Be2SiO4 (I-4), temperature: 300 by r²SCAN => lattice thermal conductivity along the most conductive direction at 300 K (BTE, r2SCAN) 85.87 W/mK, κL (avg., isotopically pure, 300 K, r2SCAN-BTE) 84.36 W/mK, relative weight of four-phonon processes in the scattering of heat-conducting phonons at 300 K (r2SCAN Boltzmann transport) 1.6 %, phonon mean free path at 50% cumulative lattice thermal conductivity at 300 K (BTE, r2SCAN) 98.2 nm, lattice thermal conductivity along the a axis at 300 K from the Boltzmann transport equation with r2SCAN 85.87 W/mK, b-axis κl at T = 300 K obtained by solving the BTE with the r²SCAN functional 85.87 W/mK